First-principles data

According to rev-vdW-DF2//r²SCAN+rVV10, the reaction Hf(acac)4* → Hf vacancy + Hf(acac)4(g) at a top Hf atom (originally bonded to 4 O and 3 Cl) on Cl-terminated m-HfO2(-111) (9.2 Cl nm⁻²) (simulation cell with a 1.31 nm² cross-section parallel to the surface) (remark: not checked against measurements; a state may be metastable; crowded by its periodic images; includes the strain of a crowded layer; may include a rearrangement of the surface) has a desorption energy of the etch product of 1.62 eV.

At the ωB97M-V//r²SCAN+rVV10 level, the reaction Zn(Me2amd)* + Cl* → Zn vacancy + ZnCl(Me2amd)(g) (Me2amd = N,N'-dimethylacetamidinate) at a top Zn atom (originally bonded to 4 Cl) on exposed (100) plane of delta-phase ZnCl2 (simulation cell with a 1.82 nm² cross-section parallel to the surface) (remark: not checked against measurements) shows a desorption energy of the etch product of 2.79 eV.

According to rev-vdW-DF2//r²SCAN+rVV10, the reaction Hf(acac)2* + 2 F* → Hf vacancy + HfF2(acac)2(g) at a top Hf atom (originally bonded to 6 F) on HfF4(100) (simulation cell with a 1.52 nm² cross-section parallel to the surface) (remark: not checked against measurements; a state may be metastable) has a desorption energy of the etch product of 3.27 eV.

At the RPBE//r²SCAN+rVV10 level, the reaction Cu(PMe3)* + 2 Cl* → Cu vacancy + CuCl2(PMe3)(g) at a top Cu atom (originally bonded to 4 Cl) on CuCl2(001) (simulation cell with a 1.67 nm² cross-section parallel to the surface) (remark: not checked against measurements; a lower magnetic state may exist; a state may be metastable; its electronic state is in doubt) shows a desorption energy of the etch product of 0.07 eV.

According to ωB97M-V//r²SCAN+rVV10, the reaction AlCl3(py)* + 3 H* (on O) → Al vacancy holding 3 H + AlCl3(py)(g) (py = pyridine) at a top Al atom (originally bonded to 3 O) on bare α-Al2O3(0001) (1.37 nm² cell) (remark: not checked against measurements; a state may be metastable) has a desorption energy of the etch product of 2.43 eV.

At the HSE06-D3(BJ)//r²SCAN+rVV10 level, the reaction Ni(NH3)* + 2 Cl* → NiCl2(NH3)(g) at the added Ni atom (originally bonded to 4 Cl) on NiCl2(10-14) with an extra NiCl2 formula unit (simulation cell with a 1.44 nm² cross-section parallel to the surface) (remark: not checked against measurements) shows a desorption energy of the etch product of 1.88 eV.

According to RPBE//r²SCAN+rVV10, the reaction Sc(NH3)* + 3 F* → Sc vacancy + ScF3(NH3)(g) at a top Sc atom (originally bonded to 5 F) on fivefold site of ScF3(100) (simulation cell with a 1.62 nm² cross-section parallel to the surface) (remark: not checked against measurements; the vacancy's form may be peculiar to r2SCAN+rVV10) has a desorption energy of the etch product of 4.62 eV.

At the rev-vdW-DF2//r²SCAN+rVV10 level, the reaction Zn(NH3)2* + 2 F* → Zn vacancy + ZnF2(NH3)2(g) at a top Zn atom (originally bonded to 4 F and 1 O) on fluorinated wurtzite ZnO (10-10) surface with an F coverage of 11.9 nm⁻² (simulation cell with a 1.34 nm² cross-section parallel to the surface) (remark: not checked against measurements; the surface is metastable, as it has a lower form) shows a desorption energy of the etch product of 2.87 eV.

At the RPBE//r²SCAN+rVV10 level, the reaction HfCl* + 3 F* → HfF3Cl(g) at the added Hf atom (originally bonded to 6 F) on HfF4(100) with an extra HfF4 formula unit (simulation cell with a 1.52 nm² cross-section parallel to the surface) (remark: not checked against measurements) shows a desorption energy of the etch product of -0.25 eV.

According to rev-vdW-DF2//r²SCAN+rVV10, the reaction In(acac)* + 2 F* → In vacancy + InF2(acac)(g) at a top In atom (originally bonded to 6 F) on InF3(01-12) (simulation cell with a 1.17 nm² cross-section parallel to the surface) (remark: not checked against measurements) has a desorption energy of the etch product of 3.82 eV.

At the HSE06-D3(BJ)//r²SCAN+rVV10 level, the reaction YH2* + F* → Y vacancy + YH2F(g) at a top Y atom (originally bonded to 8 F) on YF3(010) (simulation cell with a 1.66 nm² cross-section parallel to the surface) (remark: not checked against measurements) shows a desorption energy of the etch product of 6.20 eV.

According to rev-vdW-DF2//r²SCAN+rVV10, the reaction Pd(acac)* + Cl* → Pd vacancy + PdCl(acac)(g) at a top Pd atom (originally bonded to 4 Cl) on α-PdCl2(110) (simulation cell with a 1.55 nm² cross-section parallel to the surface) (remark: not checked against measurements; a state may be metastable) has a desorption energy of the etch product of 3.09 eV.

At the ωB97M-V//r²SCAN+rVV10 level, the reaction ZrI2* + 2 F* → Zr vacancy + ZrF2I2(g) at a top Zr atom (originally bonded to already come out onto the surface, 6.4 Å from its site, and has 6 F) on surface-fluorinated monoclinic ZrO2(-111) (F coverage: 18.0 atoms/nm²) (1.33 nm² cell of a rebuilt version of the surface) (remark: not checked against measurements; a state may be metastable; the surface has many rebuilt forms, and lower ones may exist; the surface is metastable, as it has a lower form) shows a desorption energy of the etch product of 2.48 eV.

According to ωB97M-V//r²SCAN+rVV10, the reaction Mg(CF3COO)2* → Mg vacancy + Mg(CF3COO)2(g) at a top Mg atom (originally bonded to 5 Cl) on MgCl2(10-14) (simulation cell with a 1.56 nm² cross-section parallel to the surface) (remark: not checked against measurements) has a desorption energy of the etch product of 3.27 eV.

At the RPBE//r²SCAN+rVV10 level, the reaction InCl3(en)* + 3 H* (on O) → In vacancy holding 3 H + InCl3(en)(g) (en = ethylenediamine) at a top In atom (originally bonded to 5 O) on clean In2O3(111) slab with the bixbyite structure (simulation cell with a 1.78 nm² cross-section parallel to the surface) (remark: not checked against measurements; a state may be metastable; the last uptake includes an O atom's return to its site) shows a desorption energy of the etch product of 1.41 eV.

At the HSE06-D3(BJ)//r²SCAN+rVV10 level, the reaction Co(NMe3)2* + 2 Cl* → Co vacancy + CoCl2(NMe3)2(g) at a top Co atom (originally bonded to 5 Cl) on CoCl2(10-14) (simulation cell with a 1.49 nm² cross-section parallel to the surface) (remark: not checked against measurements) shows a desorption energy of the etch product of 1.75 eV.